Q: What does r2SCAN+D4 give for rhombohedral Y8C3 (space group No. 166) (remark: the magnetic order is undecided)?
A: The largest atomic moment is 0.08 μB, the magnetisation is 0.09 T and the size of the spin polarisation at Fermi level is 16 %.

Task: estimate the DD-r2SCANH with spin-orbit coupling result for monoclinic AgCu2Na2KP2 (space group No. 13).
Answer: excess of the least direct gap over the band gap by DD-r2SCANH 0.03 eV

Q: What does r2SCAN give for tetragonal PdMg2F6 (space group No. 136)?
A: The energy of formation is -3.0 eV/atom.

Task: estimate the r2SCAN result for monoclinic Hf11N15 (space group No. 12).
Answer: density 10.60 g/cm³, energy above competing phases 96 meV/atom, cohesive energy 7.21 eV/atom and states at Fermi level 0.04 per eV per atom

Task: estimate the r2SCAN+rVV10 result for tetragonal Cd2SF2 (space group No. 137).
Answer: shear modulus 16 GPa and Young's modulus 46 GPa

Task: estimate the r2SCAN result for calcite CaCO3 (space group No. 167).
Answer: hole self-trapping energy 0.92 eV and depth of the self-trapped hole's level 2.10 eV

Task: estimate the r2SCAN result for the (111) surface of TaRuSi (space group Pnma).
Answer: surface energy 2.6 J/m2

Q: What does r2SCAN give for a (11-20) slab of rhombohedral ordered ZnSe0.5S0.5 (space group No. 160)?
A: The ionization energy is 6.1 eV.

Q: What does r2SCAN give for monoclinic Ta3Ca2KO10 (space group No. 14)?
A: The mean surface energy of the equilibrium shape is 0.54 J/m², the share of the equilibrium shape on its main form of face is 68 %, the flatness of the equilibrium shape is 3.94, the elongation of the equilibrium shape is 1.02, the sphericity of the equilibrium shape is 0.65 and the formation energy of a 5 nm particle is -3.092 eV per atom.

Task: estimate the an optimally tuned hybrid with spin-orbit coupling result for Ca15Al4Sb6Te12 (space group C2/m).
Answer: calculated band gap 1.4 eV

Task: estimate the r2SCAN result for tetragonal TiMn3N4 (space group No. 139).
Answer: net moment 0.0 μB/atom

Q: What does r2SCAN give for TaNbN2 (space group P63mc)?
A: The bulk modulus is 346 GPa.

Task: estimate the r2SCAN result for LiAu2 (space group Cmcm).
Answer: net moment 0.0 μB/atom

Task: estimate the r2SCAN result for Na2BaGeSb2(PO4)6 (space group C2/m).
Answer: calculated band gap 3.9 eV

Q: What does r2SCAN+U+rVV10 give for tetragonal MoTaHfO6 (space group No. 102)?
A: The density is 8.40 g/cm³ and the energy above competing phases is 21 meV/atom.

Task: estimate the r2SCAN+rVV10 result for a (110) slab of orthorhombic GeTe3 (space group No. 25).
Answer: surface energy 0.3 J/m2